compound & symmetry & system & theory & density of states within about 0.4 eV of the Fermi level [states/eV per atom] \\
\hline
InPd$_{7}$Sb$_{2}$ & I4/mmm & neutral vacancy on the antimony sublattice, supercell size: 30 atoms & MVS & 0.381 \\